Calculated properties

1. SrAg2MnCl6 (R-3): HSE calculated bandgap energy 4.5 eV
2. AcC₂ (I4/mmm): r²SCAN absorptive part of the interband relative permittivity at 3 eV 0.19, absorptive part of the interband relative permittivity at 5 eV 1.4
3. Ru₂GeSi (P4/mmm): r²SCAN L* 72, a* value 3, b* value -4, CIE 1976 a,b chroma 5
4. 1212-type Cu₂PrBa₂TlO₇: r2SCAN+U distance between the nearest copper and oxygen atoms 1.96 Å, distance between the nearest thallium and oxygen atoms 2.07 Å, distance between the nearest praseodymium and oxygen atoms 2.49 Å, distance between the nearest barium and oxygen atoms 2.58 Å
5. phase II PCl₅: r2SCAN+rVV10 mh (∥ ab) 3.3 m_e
6. Al₅Co (I4/mcm): r²SCAN ρλ product along the least favorable axis 45.2 ×10⁻¹⁶ Ω m²
7. PtFe₂CrN (P4/mmm): r²SCAN Cr 3d projected DOS at the Fermi level (states/eV per Cr atom) 0.43, Fe 3d projected DOS at the Fermi level (states/eV per Fe atom) 0.73, Pt 5d projected DOS at the Fermi level (states/eV per Pt atom) 0.21, N 2p projected DOS at the Fermi level (states/eV per N atom) 0.062
8. PuCr₂Li₃Se₆ (C2/m): r²SCAN total magnetic moment per atom 0.9 μ_B/atom
9. Nb₃YSe₆ (P6₃/mcm): r²SCAN effective mass of conduction electrons within the a–b plane 0.59 m_e, electron effective mass along the c axis 0.39 m_e
10. Ca2AlTiO6 (P21/c): r²SCAN average volume per atom 11 Å³/atom
11. Ni₄Mg₉Sc₁₁ (Cmmm): r²SCAN ⟨q_Bader⟩(Sc) 1.12 e, ⟨q_Bader⟩(Ni) -2.94 e
12. Zn₆Sc₂Ca (P6/mmm): r²SCAN bare plasma frequency ωpl 4.36 eV, √⟨v_F²⟩ 5.04 ×10⁵ m/s, bulk resistivity × electron mean free path 14.5 ×10⁻¹⁶ Ω m², smallest intraband plasma frequency 3.01 eV, max. plasma freq. 6.23 eV, ρλ product along the best axis 8.01 ×10⁻¹⁶ Ω m²
13. Cs3LiPu2Br9 (P-3m1): r2SCAN+U volume magnetization μ0M 0.23 T, spin polarization at the Fermi level 100 %
14. YLiFr₂I₆ (Fm-3m): r2SCAN+rVV10 Vzz(Fr) 0.00 ×10²¹ V/m², Vzz(Li) 0.00 ×10²¹ V/m², Vzz(Y) 0.00 ×10²¹ V/m², Vzz(I) 16.9 ×10²¹ V/m², asymmetry parameter η of the I EFG tensor 0.00, I quadrupolar coupling magnitude 282 MHz
15. Be₂Fr₃F₈ (R-3m): HSE maximum absolute local magnetic moment on F (atomic-sphere integration) 0.11 μ_B
16. Zr2Fe3Ni4 (C2/m): r²SCAN log-log slope of magnetic moment versus volume 1.20, bulk modulus (K) 161 GPa